Simulation summary

| Compound | Symmetry | Method | Result | measured |
|---|---|---|---|---|
| Li2PtH6 | Fm-3m | G₀W₀@r²SCAN (with r²SCAN's spin-orbit coupling added) | minimum vertical band gap from one-shot GW with spin-orbit coupling 6.44 eV; lowest direct bandgap relative to the fundamental bandgap (one-shot GW with spin-orbit interaction) 1.53 eV | - |
| Pb3MgTa2O9 | #156 | DFT (r2SCAN) | E_form -2.40 eV atom⁻¹ | - |
| strontium plumbate | #161 | r²SCAN, of the electrons alone, at long wavelengths | n 2.397; birefringence 0.010 | - |
| TeSe | P3121 | optB86b-vdW | theoretical bandgap 0.18 eV | Se0.5Te0.5 (alloy, P3121): optical gap 0.75 eV (approximate, nominal composition, optical absorption) |